Simulation summary

compound	symmetry	case	theory	remark	result
Sc4TiAsTe2	P2/m, #10	-	PBEsol	not the ground state	net spin moment 0.35 μB per atom
Mg3HfRh8	P3m1	-	rev-vdW-DF2	doubtful: it includes the strain energy of another functional's geometry	ΔE_f -0.38 eV per atom
Ti4MoRu3	P4/mmm, #123	-	PET-OMat-S (machine-learned potential)	-	bulk modulus 198 GPa
Ta7V	R-3m, #166	-	PBEsol	-	volume per atom 17.1 Å³/atom
NiAlCl6	C2/m, #12	biaxially strained by +4.5% in the (100) plane	rev-vdW-DF2	-	net spin moment 0.12 μB per atom
Al5NPAs3	R3m, #160	external pressure of 1.5 GPa	HSE06	-	volume per atom 19.4 Å³/atom
InCuGaF6	P312, #149	-	SCAN	doubtful: it includes the strain energy of another functional's geometry	ΔE_f -2.20 eV per atom
ZrCoGa5	P4/mmm, #123	-	r²SCAN	-	ΔE_f -0.43 eV per atom